Calculated properties

compound & case & functional & remark & result \\
\hline
CaZrO3 in its perovskite form & epitaxial (111) film, +2% in-plane biaxial strain, P21/c symmetry & PBEsol & not checked against measurements & min. optical phonon freq. at Γ (20 atoms/cell, no NAC) 80 cm^-1; maximum optical phonon frequency at Γ (20-atom cell, LO–TO splitting neglected) 747 cm^-1 \\
MgO:Be (rock salt, 4 Be_Mg in 16 f.u.) & (111) layer commensurately strained to TiN, single SQS realization, P1 space group & PBEsol & not checked against measurements; for one orientation of the dopants & min. optical phonon freq. at Γ (32 atoms/cell, no NAC) 166 cm^-1; maximum optical phonon frequency at Γ (32-atom cell, LO–TO splitting neglected) 946 cm^-1 \\
MgO:Be (rock salt, 1 Be_Mg in 16 f.u.) & Cm phase under (111) epitaxial strain to match TiN & PBEsol & not checked against measurements & min. optical phonon freq. at Γ (32 atoms/cell, no NAC) 193 cm^-1; maximum optical phonon frequency at Γ (32-atom cell, LO–TO splitting neglected) 688 cm^-1 \\
(N, F) co-doped anatase TiO2 (1 N_O + 1 F_O in 8 f.u.) & lowest arrangement found, stress-free, space group Cmm2 & PBEsol & not checked against measurements & min. optical phonon freq. at Γ (24 atoms/cell, no NAC) 66 cm^-1; maximum optical phonon frequency at Γ (24-atom cell, LO–TO splitting neglected) 936 cm^-1 \\
perovskite SrTiO3/BaZrO3 (110) superlattice & bilayer period of 2 + 2 cation planes, mechanically free, symmetry P2 & PBEsol & not checked against measurements & min. optical phonon freq. at Γ (40 atoms/cell, no NAC) 36 cm^-1; maximum optical phonon frequency at Γ (40-atom cell, LO–TO splitting neglected) 809 cm^-1 \\
a (111) superlattice of perovskite SrTiO3 and SrZrO3 & 3 and 1 cation planes in turn, stress-free, space group P-1 & PBEsol & not checked against measurements & min. optical phonon freq. at Γ (40 atoms/cell, no NAC) 33 cm^-1; maximum optical phonon frequency at Γ (40-atom cell, LO–TO splitting neglected) 826 cm^-1 \\
rutile TiO2 supercell of 8 formula units containing 1 titanium vacancy and 2 W substituting for Ti & minimum-energy configuration among those examined, no residual stress, sp. gr. C2/m & PBEsol & not checked against measurements & min. optical phonon freq. at Γ (23 atoms/cell, no NAC) 17 cm^-1; maximum optical phonon frequency at Γ (23-atom cell, LO–TO splitting neglected) 939 cm^-1 \\
(Ga, Mo) co-doped anatase TiO2 (2 Ga_Ti + 1 Mo_Ti in 8 f.u.) & lowest-energy configuration found, relaxed to zero stress, space group Cm & PBEsol & not checked against measurements & min. optical phonon freq. at Γ (24 atoms/cell, no NAC) 60 cm^-1; maximum optical phonon frequency at Γ (24-atom cell, LO–TO splitting neglected) 837 cm^-1 \\
Ba-substituted perovskite SrTiO3 (4 Ba on Sr sites per 8 formula units) & one quasi-random cell, (001) film at -1% biaxial strain, space group P42mc & PBEsol & not checked against measurements; for one orientation of the dopants & min. optical phonon freq. at Γ (40 atoms/cell, no NAC) 70 cm^-1; maximum optical phonon frequency at Γ (40-atom cell, LO–TO splitting neglected) 804 cm^-1 \\
SrTiO3 (perovskite, 8 f.u.) with 1 Ga-for-Ti and 1 Ta-for-Ti substitutions & lowest arrangement found, stress-free, space group R3 & PBEsol & not checked against measurements & min. optical phonon freq. at Γ (40 atoms/cell, no NAC) 55 cm^-1; maximum optical phonon frequency at Γ (40-atom cell, LO–TO splitting neglected) 858 cm^-1 \\
SrTiO3 (perovskite, 8 f.u. cell, 4 La in place of Sr, 4 Al in place of Ti) & one quasi-random cell, stress-free, space group Cc & PBEsol & not checked against measurements & min. optical phonon freq. at Γ (40 atoms/cell, no NAC) 67 cm^-1; maximum optical phonon frequency at Γ (40-atom cell, LO–TO splitting neglected) 806 cm^-1 \\
Ca-substituted perovskite SrZrO3 (4 Ca on Sr sites per 8 formula units) & one quasi-random cell, stress-free, space group Pm & PBEsol & not checked against measurements & min. optical phonon freq. at Γ (40 atoms/cell, no NAC) 59 cm^-1; maximum optical phonon frequency at Γ (40-atom cell, LO–TO splitting neglected) 768 cm^-1 \\
perovskite BaSnO3 & (110) film at +2% biaxial strain, space group Ibam & PBEsol & not checked against measurements; its symmetry isn't settled & min. optical phonon freq. at Γ (20 atoms/cell, no NAC) 23 cm^-1; maximum optical phonon frequency at Γ (20-atom cell, LO–TO splitting neglected) 694 cm^-1 \\
TiO2 (anatase) & epitaxial (101) film, -2% in-plane biaxial strain, C2/m symmetry & PBEsol & not checked against measurements & min. optical phonon freq. at Γ (24 atoms/cell, no NAC) 59 cm^-1; maximum optical phonon frequency at Γ (24-atom cell, LO–TO splitting neglected) 830 cm^-1 \\
rutile TiO2/GeO2 (110) superlattice & 2 and 2 cation planes in turn, stress-free, space group Pmma & PBEsol & not checked against measurements & min. optical phonon freq. at Γ (48 atoms/cell, no NAC) 40 cm^-1; maximum optical phonon frequency at Γ (48-atom cell, LO–TO splitting neglected) 821 cm^-1 \\
perovskite SrHfO3 with 4 Ca for Sr in 8 formula units & one quasi-random cell, stress-free, space group Pm & PBEsol & not checked against measurements & min. optical phonon freq. at Γ (40 atoms/cell, no NAC) 62 cm^-1; maximum optical phonon frequency at Γ (40-atom cell, LO–TO splitting neglected) 800 cm^-1 \\